First-principles data

formula  space group  method  result
Sr3LaPd8  No. 160  r2SCAN  Sr 4d contribution to N(E_F) in states per eV per Sr atom 0.44; La 5d contribution to N(E_F) in states per eV per La atom 1.04; La 4f contribution to N(E_F) in states per eV per La atom 0.066; Pd 4d contribution to N(E_F) in states per eV per Pd atom 0.31
Zr2PdZn2  No. 12  r2SCAN  Zr 4d contribution to N(E_F) in states per eV per Zr atom 1.31; Pd 4d contribution to N(E_F) in states per eV per Pd atom 0.27; Zn 3d contribution to N(E_F) in states per eV per Zn atom 0.020